formula; space group; system; theory; remark; result
Hf1 Se2 Ta1 Te2; Cm; two-dimensional crystal, 1 layer; GAM; -; density of electronic states g(E) within roughly 0.2 eV on either side of the Fermi level 0.481 states/eV per atom
Ag3 Ba1 Y2; P4/mmm; -; EV93; -; density of electronic states g(E) within roughly 0.2 eV on either side of the Fermi level 0.746 states/eV per atom
In1 Pd1 Pt1 Sc1(110) surface; F-43m; 9.2 Å film; r²SCAN; doubtful; density of electronic states g(E) within roughly 0.2 eV on either side of the Fermi level 0.465 states/eV per atom
Ag1 Al5 Co4(110) surface; P4/mmm; 6.0 Å film; SG4; -; density of electronic states g(E) within roughly 0.2 eV on either side of the Fermi level 0.804 states/eV per atom
ScHf4N4; I4/m; (001) surface, 9.0 Å film; BLYP; -; density of electronic states g(E) within roughly 0.2 eV on either side of the Fermi level 0.430 states/eV per atom
Ir2 Ru1 W3(101) surface; P4/mmm; 8.0 Å film; PBEsol; -; density of electronic states g(E) within roughly 0.2 eV on either side of the Fermi level 0.923 states/eV per atom
Al4 Nb1 Ru5(110) surface; P4/mmm; 6.4 Å film; HSE06; -; density of electronic states g(E) within roughly 0.2 eV on either side of the Fermi level 0.559 states/eV per atom
BaPd2Al5; Immm; (010) surface, 11.0 Å film; HSEsol; -; density of electronic states g(E) within roughly 0.2 eV on either side of the Fermi level 0.337 states/eV per atom
B1 La1 N1 Pt1(100) surface; P4/nmm; 3.8 Å film; r2SCAN+SOC; -; density of electronic states g(E) within roughly 0.2 eV on either side of the Fermi level 0.498 states/eV per atom
inverse Heusler Fe2CoSi(110) surface; -; 7.8 Å film; BEEF-vdW; doubtful; "density of electronic states g(E) within roughly 0.2 eV on either side of the Fermi level 0.727 states/eV per atom; spin polarization around the Fermi energy -22.47 %"
Y2Co3Ge; P63/mmc; (10-10) surface, 4.5 Å film; r²SCAN; -; "density of electronic states g(E) within roughly 0.2 eV on either side of the Fermi level 0.740 states/eV per atom; maximum local spin moment 1.729 μB"
Mo2 Nb2 V3(0001) surface; R-3m; 18.7 Å film; optB88-vdW; -; density of electronic states g(E) within roughly 0.2 eV on either side of the Fermi level 1.205 states/eV per atom
CaMgYZn; P4mm; (110) surface, 10.1 Å film; PBEsol; -; density of electronic states g(E) within roughly 0.2 eV on either side of the Fermi level 0.855 states/eV per atom
Ir3 V2 Zn1(110) surface; P4/mmm; 7.9 Å film; optB88-vdW; -; density of electronic states g(E) within roughly 0.2 eV on either side of the Fermi level 1.031 states/eV per atom
Cu2 Ru1 Sc8(110) surface; C2/m; 13.4 Å film; HSEsol; -; density of electronic states g(E) within roughly 0.2 eV on either side of the Fermi level 0.578 states/eV per atom
TiV2Ru; F-43m; (110) surface, 6.4 Å film; r²SCAN; -; density of electronic states g(E) within roughly 0.2 eV on either side of the Fermi level 1.358 states/eV per atom